wurtzite GaN, substitutional Zn impurity at the Ga site, charge -1, no free-carrier scattering, averaged over directions by HSE06 (partly with r2SCAN force constants) + T-matrix and Boltzmann transport (remark: the same calculation in r2SCAN missed its lab check on dopants that give free carriers; the defect's scattering is probably a little low) → phonon thermal conductivity at 300 K and a defect density of 1 × 10¹⁷ cm⁻³ 239 W/m-K, lattice thermal conductivity κL (300 K, 1e18 defects/cm³) 238 W/m-K, lattice thermal conductivity at 300 K for a defect concentration of 1 × 10¹⁹ cm⁻³ 231 W/m-K, lattice thermal conductivity (LTC) with 1 × 10^20 defects/cm^3 at T = 300 K 190 W/m-K, lattice part of the thermal conductivity at 300 K with 1 × 10²¹ defects per cm³ 108 W/m-K
shorted MFM stack of RhAl(110)/o-Hf0.5Zr0.5O2(001) (Pca21)/RhAl(110), 8 cation planes thick, ordered alloy, CsCl-type RhAl strained to fit the film, abrupt single-domain model, polarization counted from cubic fluorite by PBEsol on r2SCAN+rVV10 geometries (remark: the same calculation in HSE06 missed its lab check) → electron SBH at the interface on the tail side of the polarization vector 1.37 eV, n-type SBH (polarization into the interface) 1.75 eV, Φp (P pointing away from the interface) 2.68 eV, φBp at the interface where P points from the film into the electrode 2.31 eV
acetic acid adsorbed on α-cristobalite SiO2(101) with 2.4 OSiMe3 and 2.4 OH per nm², coverage 0.61 per nm², reacted: C3H7O2 (with CH3 from the surface, on Si) by r2SCAN+rVV10 (remark: not checked against measurements; one of several forms of this termination; other products may be lower) → reactive chemisorption energy, gas-phase reference (negative = exothermic) -1.23 eV
amorphous In-Ga-Zn-O (In:Ga:Zn = 2:1:2), O atom (of those within 4 Å) whose 1s level changes most at an O vacancy holding one H (charge +1) by LAK ΔSCF on r2SCAN geometries (remark: not checked against measurements; a learned potential made the glass; without the cell's charged background, about 0.2 eV higher per unit of positive charge; some sites include a lasting rearrangement of the glass) → average O 1s binding energy shift of 12 sites with respect to the O average in the defect-free film 0.15 eV, O 1s BE shift vs. the defect-free film's O mean (lowest of 12 sites) -0.45 eV, O 1s chemical shift with respect to the average O 1s binding energy in the defect-free film, highest of 12 sites 0.87 eV
interstitial oxygen in amorphous indium gallium zinc oxide (In:Ga:Zn = 1:1:4), at a site where it rests at charge 0 as a peroxide ion, with O bonded to Zn at 2.03 Å, Zn at 2.10 Å, Zn at 2.11 Å, and O bonded to Zn at 1.96 Å, In at 2.26 Å by HISS (remark: a learned potential made the glass; not checked against measurements, and a related check on crystals missed; a single hole may be bound too weakly; one site in one model) → effective U of the defect -0.92 eV
gas-phase reaction TaF4(NH2) → TaF3(NH2) + F by r2SCAN-D4//PBE0-D3(BJ) → bond dissociation energy at 298 K (as an enthalpy) 609.3 kJ mol⁻¹
a shorted capacitor of wurtzite ZnO (0001) between N-ended NbN(111) electrodes, 8 cation planes thick, rock-salt NbN strained to fit the film, abrupt single-domain model, planes counted from the interface that the polarization points away from by r2SCAN+rVV10 (remark: not checked against measurements; an electrode reconstructed) → average cation charge from Bader analysis in cation layer 1 1.26 e, average cation charge from Bader analysis in cation layer 2 1.26 e, average cation charge from Bader analysis in cation layer 3 1.27 e, average cation charge from Bader analysis in cation layer 4 1.27 e, average cation charge from Bader analysis in cation layer 5 1.27 e, average cation charge from Bader analysis in cation layer 6 1.27 e
O-terminated TiN(111) with 1 ML O on the sites of the next N layer and H on 1/3 of the O atoms, reaction O-H* + AlMe3 → O-AlMe2* + CH4 (AlMe3 = trimethylaluminium), 0.93 nm² cell by rev-vdW-DF2//r2SCAN+rVV10 (remark: not checked against measurements) → reaction energy from the separated reactants to the adsorbed products -2.09 eV, overall energy change of reaction from isolated reactants to isolated products -1.91 eV, reaction energy from the separated reactants to the separated products, with the surface annealed -2.30 eV, energy required to desorb the gaseous product 0.18 eV
SiO2 layer on the (001) surface of silicon, Si atom (bonded to 1 F at 1.58 Å and 3 O at 1.60 to 1.62 Å; bonded to the added F; 3.2 Å into the amorphous SiO2 from the interface) at a Si dangling bond (backed by three O) with added F (charge 0; 2.9 Å into the amorphous SiO2 from the interface) in a stack by HSE06 ΔSCF (remark: atoms' shifts narrowly missed their lab check; one small model of the interface; the frozen core made Si's shifts 12% too large in test molecules; includes this model's interface dipole) → ΔBE(Si 2p) vs. the interior mean of defect-free Si 4.38 eV
InGaZnO4 [No. 10], Zn vacancy defect paired with a substitutional Hf impurity at the In site, Ga and Zn ordered in rows, charge 0, spin 1/2, on the In site with 6 O at a mean 2.19 Å, about C1 symmetry, nucleus: In with 6 O at 2.11 to 2.24 Å, 4.75 Å from the atom with the most spin by PBEsol on HSE06 geometries (remark: this charge is never the stable one; the isotropic part lacks core polarization) → ¹¹⁵In isotropic hyperfine constant -27.6 MHz, anisotropic ¹¹⁵In hyperfine interaction constant b (A∥ = a + 2b) 1.08 MHz
2H-AlN, Al-on-N antisite defect, charge -1, spin 1/2, about Cs symmetry, nucleus: N with 4 Al at 1.84 to 1.90 Å, 3.21 Å from the atom with the most spin, mean of 2 alike by DFT-HSE06 → ¹⁴N HFC principal value Aii (lowest in magnitude) 2.94 MHz, ¹⁴N principal hyperfine coupling constant (middle by magnitude) 2.98 MHz, principal ¹⁴N hyperfine coupling constant of largest magnitude 4.88 MHz, core-polarization contribution to the ¹⁴N isotropic hyperfine coupling constant -0.49 MHz
amorphous In-Ga-Zn-O (In:Ga:Zn = 1:1:2), In atom (bonded to 5 O and 1 H; to 5 O without the defect; 2.22 Å from the defect) at an O vacancy holding one H (charge +1; as H on metal; the missing O was bonded to 1 In, 1 Ga and 2 Zn; nearest metals Zn at 1.9 Å, Ga at 1.9 Å, In at 2.2 Å, Zn at 2.4 Å and In at 3.4 Å) by DFT-r2SCAN (remark: such values missed their lab check, which had only other elements; a learned potential made the glass) → ¹¹⁵In NQCC (C_Q) 300 MHz, EFG tensor asymmetry 0.66